{"formula": "hR24-tungsten triboride", "sg": "R-3m, #166", "xc": "r²SCAN", "rms displacement along one axis at 298 K (W) [Å]": 0.040, "rms displacement along one axis at 298 K (B) [Å]": 0.057}
{"formula": "Cd2TeS", "sg": "I-42d", "xc": "r2SCAN+rVV10", "rms displacement along one axis at 298 K (Cd) [Å]": 0.146, "rms displacement along one axis at 298 K (Te) [Å]": 0.129, "rms displacement along one axis at 298 K (S) [Å]": 0.124}
{"formula": "LiTaF6", "sg": "R-3", "xc": "r²SCAN", "rms displacement along one axis at 298 K (Li) [Å]": 0.139, "rms displacement along one axis at 298 K (Ta) [Å]": 0.105, "rms displacement along one axis at 298 K (F) [Å]": 0.145}
{"formula": "Zr2SeS3", "sg": "Pmn21", "xc": "r2SCAN+rVV10", "rms displacement along one axis at 298 K (Zr) [Å]": 0.100, "rms displacement along one axis at 298 K (Se) [Å]": 0.092, "rms displacement along one axis at 298 K (S) [Å]": 0.092}
{"formula": "Ba2FeRuO6", "sg": "Fm-3m", "xc": "r2SCAN+U", "rms displacement along one axis at 298 K (Ba) [Å]": 0.070, "rms displacement along one axis at 298 K (Fe) [Å]": 0.069, "rms displacement along one axis at 298 K (Ru) [Å]": 0.051, "rms displacement along one axis at 298 K (O) [Å]": 0.079}
{"formula": "BaAg6O4", "sg": "Pnna", "xc": "r²SCAN", "rms displacement along one axis at 298 K (Ag) [Å]": 0.151, "rms displacement along one axis at 298 K (Ba) [Å]": 0.119, "rms displacement along one axis at 298 K (O) [Å]": 0.144}
{"formula": "Al5Sc3O12", "sg": "Ia-3d, #230", "xc": "r²SCAN", "rms displacement along one axis at 298 K (Sc) [Å]": 0.069, "rms displacement along one axis at 298 K (Al) [Å]": 0.058, "rms displacement along one axis at 298 K (O) [Å]": 0.069}
{"formula": "Rb2Pt(CN)4 (rubidium platinocyanide)", "sg": "Imma, #74", "xc": "r²SCAN", "rms displacement along one axis at 298 K (Rb) [Å]": 0.181, "rms displacement along one axis at 298 K (Pt) [Å]": 0.155, "rms displacement along one axis at 298 K (C) [Å]": 0.168, "rms displacement along one axis at 298 K (N) [Å]": 0.202}
{"formula": "AuTa5S", "sg": "F-43m, #216", "xc": "r²SCAN", "rms displacement along one axis at 298 K (Ta) [Å]": 0.062, "rms displacement along one axis at 298 K (Au) [Å]": 0.066, "rms displacement along one axis at 298 K (S) [Å]": 0.075}
{"formula": "In2TeSe", "sg": "P-6m2, #187", "xc": "r2SCAN+rVV10", "rms displacement along one axis at 298 K (In) [Å]": 0.131, "rms displacement along one axis at 298 K (Te) [Å]": 0.129, "rms displacement along one axis at 298 K (Se) [Å]": 0.122}
{"formula": "TlNa3Br6", "sg": "P2_1/c, #14", "xc": "r2SCAN+rVV10", "rms displacement along one axis at 298 K (Na) [Å]": 0.212, "rms displacement along one axis at 298 K (Tl) [Å]": 0.142, "rms displacement along one axis at 298 K (Br) [Å]": 0.177}
{"formula": "SnCaO2S", "sg": "P4mm, #99", "xc": "r²SCAN", "rms displacement along one axis at 298 K (Ca) [Å]": 0.083, "rms displacement along one axis at 298 K (Sn) [Å]": 0.066, "rms displacement along one axis at 298 K (O) [Å]": 0.082, "rms displacement along one axis at 298 K (S) [Å]": 0.093}
{"formula": "ZnMgSi2As4", "sg": "I-4, #82", "xc": "r²SCAN", "rms displacement along one axis at 298 K (Mg) [Å]": 0.110, "rms displacement along one axis at 298 K (Zn) [Å]": 0.109, "rms displacement along one axis at 298 K (Si) [Å]": 0.087, "rms displacement along one axis at 298 K (As) [Å]": 0.089}
{"formula": "Be4Te3Se", "sg": "P-4m2, #115", "xc": "r²SCAN", "rms displacement along one axis at 298 K (Be) [Å]": 0.097, "rms displacement along one axis at 298 K (Te) [Å]": 0.080, "rms displacement along one axis at 298 K (Se) [Å]": 0.080}
{"formula": "FeSrF4", "sg": "I4/mcm, #140", "xc": "r2SCAN+U", "rms displacement along one axis at 298 K (Sr) [Å]": 0.093, "rms displacement along one axis at 298 K (Fe) [Å]": 0.121, "rms displacement along one axis at 298 K (F) [Å]": 0.134}
{"formula": "rocksalt caesium fluoride", "sg": "Fm-3m, #225", "xc": "r²SCAN", "rms displacement along one axis at 298 K (Cs) [Å]": 0.154, "rms displacement along one axis at 298 K (F) [Å]": 0.171}
{"formula": "MgVO2", "sg": "R-3m", "xc": "r2SCAN+U", "rms displacement along one axis at 298 K (Mg) [Å]": 0.063, "rms displacement along one axis at 298 K (V) [Å]": 0.057, "rms displacement along one axis at 298 K (O) [Å]": 0.064}
{"formula": "monoclinic SiP2O7", "sg": "P21/c", "xc": "r²SCAN", "rms displacement along one axis at 298 K (Si) [Å]": 0.058, "rms displacement along one axis at 298 K (P) [Å]": 0.055, "rms displacement along one axis at 298 K (O) [Å]": 0.078}
{"formula": "sodalite-type C4A3", "xc": "r²SCAN", "rms displacement along one axis at 298 K (Ca) [Å]": 0.092, "rms displacement along one axis at 298 K (Al) [Å]": 0.079, "rms displacement along one axis at 298 K (O) [Å]": 0.101}
{"formula": "Hf3SnO8", "sg": "P2", "xc": "r²SCAN", "rms displacement along one axis at 298 K (Hf) [Å]": 0.059, "rms displacement along one axis at 298 K (Sn) [Å]": 0.056, "rms displacement along one axis at 298 K (O) [Å]": 0.074}
{"formula": "Lu2Si2O7", "sg": "P43212", "xc": "r²SCAN", "rms displacement along one axis at 298 K (Lu) [Å]": 0.061, "rms displacement along one axis at 298 K (Si) [Å]": 0.059, "rms displacement along one axis at 298 K (O) [Å]": 0.078}
{"formula": "GaFe8Zn3O16", "sg": "Pm, #6", "xc": "r2SCAN+U", "rms displacement along one axis at 298 K (Zn) [Å]": 0.074, "rms displacement along one axis at 298 K (Fe) [Å]": 0.069, "rms displacement along one axis at 298 K (Ga) [Å]": 0.063, "rms displacement along one axis at 298 K (O) [Å]": 0.071}
{"formula": "Cu2HgO4", "sg": "I41/amd", "xc": "r²SCAN", "rms displacement along one axis at 298 K (Cu) [Å]": 0.104, "rms displacement along one axis at 298 K (Hg) [Å]": 0.147, "rms displacement along one axis at 298 K (O) [Å]": 0.113}
{"formula": "SrGeOS2", "sg": "P2_12_12_1, #19", "xc": "r²SCAN", "rms displacement along one axis at 298 K (Sr) [Å]": 0.123, "rms displacement along one axis at 298 K (Ge) [Å]": 0.096, "rms displacement along one axis at 298 K (O) [Å]": 0.113, "rms displacement along one axis at 298 K (S) [Å]": 0.126}